Computed values

niobium metal (Nb), (310) facet; DFT-r2SCAN; surface energy σ 2.4 J/m² [experiment: Nb (Im-3m): mean surface energy = 2.1 J/m² (high temperature, near melting point)]
(0001)-oriented InGeS$_{3}$ surface (space group #148); r2SCAN+rVV10; surface energy σ 0.1 J/m²
(20$\bar{2}$1)-oriented La$_{3}$Ga$_{3}$Al$_{2}$SnO$_{14}$ surface (space group #150); DFT-r2SCAN; surface energy σ 1.3 J/m²
LiCuO (space group I4/mmm), (001) surface; r2SCAN+U; surface energy σ 0.6 J/m²
Ag6HgBr8 (space group Fm-3m), (100) surface; DFT-r2SCAN; surface energy σ 0.2 J/m²
(301)-oriented Mg$_{5}$Ag$_{3}$ surface (space group #140); DFT-r2SCAN; surface energy σ 1.0 J/m²
(311)-oriented spinel ZnSc$_{2}$Se$_{4}$ surface; DFT-r2SCAN; surface energy σ 0.6 J/m²
ZrNbSi (space group I4/mmm), (114) surface; DFT-PBEsol; surface energy σ 2.4 J/m²
(12$\bar{3}$1)-oriented Ba$_{2}$Au$_{7}$In$_{12}$ surface (space group #174); DFT-r2SCAN; surface energy σ 0.6 J/m²
(100)-oriented ordered In$_{1.5}$Al$_{0.5}$Cl$_{3}$ surface (space group #36); r2SCAN+rVV10; surface energy σ 0.1 J/m²
(11$\bar{1}$)-oriented PdS$_{2}$Cl$_{6}$ surface (space group #2); r2SCAN+rVV10; surface energy σ 0.2 J/m²
(210)-oriented SnH$_{6}$S$_{2}$Cl$_{6}$ surface (space group #198); r2SCAN+rVV10 (remark: perhaps lowered by a distortion); surface energy σ 0.2 J/m²
(11$\bar{2}$0)-oriented Sc$_{2}$Rh$_{3}$In surface (space group #164); DFT-r2SCAN; surface energy σ 1.7 J/m²
(111)-oriented Zr$_{3}$Zn$_{3}$C surface (space group #227); DFT-r2SCAN; surface energy σ 1.8 J/m²
magnesium germanium phosphide (MgGeP$_{2}$) (space group #122), (110) facet; r2SCAN+rVV10; surface energy σ 0.9 J/m²
ThTl3 (space group Pm-3m), (110) surface; DFT-r2SCAN; surface energy σ 0.9 J/m²